First-principles data

* potassium sodium aluminum antimonide K6Na3AlSb4 in P6_3/mmc, hexagonal, (10-10) surface plane, terminated by 2 Sb over 2 K: r²SCAN+rVV10 surface energy 0.58 J/m²